DFT results

Ta₂NbC₃ in P3̄m1, no. 164, substitutional Mo on the Ta site, 1 in 8; PBEsol; unit-cell parameter a: 3.138 Å; lattice parameter c: 7.683 Å; mean dopant-site bond length (CN = 6): 2.221 Å; relative variation of the volume per atom: -0.563 %
TiMoN₂ in P3̄m1, no. 164, (101̄0) face, 7.4 Å film; PBEsol; surface energy γ: 2.3 J m⁻²
W2ZrMoSe8, sheet; PBEsol; average distance from each atom to its closest neighbor: 2.539 Å; thickness between the outermost atoms: 3.417 Å; unit-cell parameter a: 6.727 Å; cell length b: 11.69 Å; mean bond length at the Mo site for 6-fold coordination: 2.544 Å; mean bond length at the Zr site for 6-fold coordination: 2.626 Å
zinc-blende CdS in F-43m, (110) surface, 8.2 Å film; PBE (remark: doubtful: it includes the strain energy of another functional's geometry); surface energy γ: 0.3 J m⁻²
Mg₃MnTe₄ in P4̄m2, no. 115, neutral Mn self-interstitial, 32-atom cell; HSE06; calculated energy gap between occupied and unoccupied states: 1.050 eV; total spin moment ms of the cell: 5 Bohr magnetons; largest local magnetic moment (spin contribution): 4.367 Bohr magnetons
ordered Ge₁.₅Si₁.₅N₄ in C2, no. 5, substitutional Al on the Si site (site 1 of 2), 1 in 6; PET-OMat-S (machine-learned potential); substitution energy E_sub: 0.5 eV
TaWSSe₃ in P3m1, no. 156, substitutional Nb on the Ta site, 1 in 4; MACE-MPA-0 (machine-learned potential) (remark: doubtful: it includes the strain energy of another functional's geometry); substitution energy E_sub: -0.1 eV
ordered WGe₀.₇₅Si₁.₂₅ in Cm, no. 8, neutral Si-on-Ge antisite (site 1 of 3), 36-atom cell; PBEsol; mean outward relaxation of the nearest neighbours around the defect: -0.024 Å; largest host-atom relaxation distance: 0.029 Å
Bi₂S₃, substitutional Br on the S site (3-fold site) in a sheet, 1 in 18; r2SCAN+D3(BJ) (remark: doubtful: it includes the strain energy of another functional's geometry); substitution energy E_sub: 0.1 eV
RuNiGeSi in P21; SevenNet-0 (machine-learned potential); formation enthalpy: -0.5 eV per atom
ordered Ge₀.₅Si₂.₅N₄ in Pm, no. 6, neutral N-site vacancy (site 5 of 8), 28-atom cell; PBE (remark: doubtful); total spin moment ms of the cell: 0.467 Bohr magnetons; largest local magnetic moment (spin contribution): 0.099 Bohr magnetons
YSc3InN5 in Imm2, (010) surface, 4.6 Å film; r2SCAN; calculated band gap: 1.5 eV
SnMoS₂Se₂ in Pm, no. 6; PBE+D3(BJ); unit-cell parameter a: 6.103 Å; cell length b: 3.429 Å; lattice parameter c: 6.417 Å; mass density: 5.759 g/cm^3; average distance from each atom to its closest neighbor: 2.479 Å; β (conventional cell): 110.3 deg
ordered Sn₀.₅Ge₀.₅ in Pmm2, no. 25, (100) face, 15.3 Å film, hydrogen-capped; PBEsol; near-Fermi-level density of states (DOS, window half-width ≈ 0.2 eV): 0.013 states/eV per atom
LaAu in Cmcm; PBEsol; formation enthalpy: -0.8 eV per atom
Sr2HfZrO6 in P4/mmm; PBEsol; cell volume per atom: 14 Å3/atom